Simulation summary

| crystal | symmetry | system | experiment | functional | remark | result |
|---|---|---|---|---|---|---|
| Mg4CsP3 | P4/mmm | - | - | r2SCAN | - | theoretical density 2.664 g/cc; average nearest-neighbour interatomic distance 2.714 Å; unit-cell parameter a 4.365 Å; lattice parameter c 10.57 Å; avg. NN distance at the Mg site (9 neighbors) 2.896 Å |
| K3SbTe3 | R3m | - | - | PBEsol | - | theoretical density 3.902 g/cc; average nearest-neighbour interatomic distance 3.085 Å; unit-cell parameter a 11.34 Å; lattice parameter c 7.124 Å; avg. NN distance at the K site (7 neighbors) 3.627 Å |
| Al5N3As2 | R3m | - | - | PBEsol | - | theoretical density 3.836 g/cc; average nearest-neighbour interatomic distance 2.108 Å; unit-cell parameter a 3.100 Å; lattice parameter c 50.98 Å; average first-shell bond length around the Al site 2.153 Å |
| Be2HgSSe2 | P3m1 | - | - | r2SCAN | - | theoretical density 5.728 g/cc; average nearest-neighbour interatomic distance 2.231 Å; unit-cell parameter a 3.764 Å; lattice parameter c 9.655 Å; avg. NN distance at the Be site (4 neighbors) 2.242 Å |
| TiC | P6/mmm | - | TiC (face-centred cubic, Fm-3m): density 4.93 g/cm³ (298 K) | r2SCAN | - | theoretical density 4.672 g/cc; average nearest-neighbour interatomic distance 2.166 Å; unit-cell parameter a 4.787 Å; lattice parameter c 3.218 Å; avg. NN distance at the C site (5 neighbors) 2.175 Å |
| HgCd2ZnSe4 | Cm | - | - | r2SCAN | - | theoretical density 6.114 g/cc; average nearest-neighbour interatomic distance 2.558 Å; unit-cell parameter a 15.78 Å; lattice parameter b 4.251 Å; lattice parameter c 7.371 Å; β (conventional cell) 117.6 deg |
| Ni2Zr2Ca | I4/mmm | - | - | r2SCAN | - | theoretical density 5.594 g/cc; average nearest-neighbour interatomic distance 2.634 Å; unit-cell parameter a 4.534 Å; lattice parameter c 9.818 Å; avg. NN distance at the Ni site (5 neighbors) 2.552 Å |
| InGaSe2 | Cc | - | - | r2SCAN | - | theoretical density 5.174 g/cc; average nearest-neighbour interatomic distance 2.533 Å; unit-cell parameter a 9.708 Å; lattice parameter b 9.304 Å; lattice parameter c 6.459 Å; β (conventional cell) 131.1 deg |
| CdSrCs2Cl6 | Fm-3m | ε_biax = +0.8% in the (110) plane | - | r2SCAN | - | theoretical density 3.441 g/cc; average nearest-neighbour interatomic distance 2.888 Å; minimum distance from Cs to its nearest neighbors 3.830 Å; distance from cesium to the furthest atom in its first coordination sphere 3.892 Å; lattice strain Δd/d_0 of the (110) planes -0.728 % |
| Ge3SnTe4 | R-3m | - | - | r2SCAN | - | theoretical density 6.288 g/cc; average nearest-neighbour interatomic distance 3.018 Å; unit-cell parameter a 4.287 Å; lattice parameter c 42.16 Å; avg. NN distance at the Ge site (6 neighbors) 3.000 Å |
| SnGe3Se8 | C2 | - | - | PBEsol | - | theoretical density 4.811 g/cc; average nearest-neighbour interatomic distance 2.386 Å; unit-cell parameter a 8.261 Å; lattice parameter b 9.784 Å; lattice parameter c 8.271 Å; β (conventional cell) 90.02 deg |
| Os2CaAs2 | I4/mmm | - | - | r2SCAN | - | theoretical density 10.35 g/cc; average nearest-neighbour interatomic distance 2.598 Å; unit-cell parameter a 4.219 Å; lattice parameter c 10.28 Å; avg. NN distance at the Os site (4 neighbors) 2.427 Å |
| FeLuBa2O6 | Fm-3m | - | - | HSE06 | not the ground state | theoretical density 7.480 g/cc; average nearest-neighbour interatomic distance 2.099 Å; unit-cell parameter a 8.113 Å; avg. NN distance at the Lu site (6 neighbors) 2.192 Å |
| AlSb | P42/mnm | - | AlSb (F-43m): density 4.28 g/cm³ | HSE06 | - | theoretical density 3.998 g/cc; average nearest-neighbour interatomic distance 2.659 Å; unit-cell parameter a 7.516 Å; lattice parameter c 4.375 Å; avg. NN distance at the Al site (4 neighbors) 2.675 Å |
| Zn2FeMnY4C2 | I4/mmm | - | - | PBEsol | - | theoretical density 5.884 g/cc; average nearest-neighbour interatomic distance 2.321 Å; unit-cell parameter a 6.921 Å; lattice parameter c 7.320 Å; average distance between Fe and its 2 nearest neighbours 1.824 Å; average distance between Mn and its 2 nearest neighbours 1.836 Å |
| CsK2BiF6 | R3 | - | - | HSE06 | - | theoretical density 3.941 g/cc; average nearest-neighbour interatomic distance 2.404 Å; unit-cell parameter a 6.748 Å; lattice parameter c 17.12 Å; avg. NN distance at the K site (6 neighbors) 2.691 Å |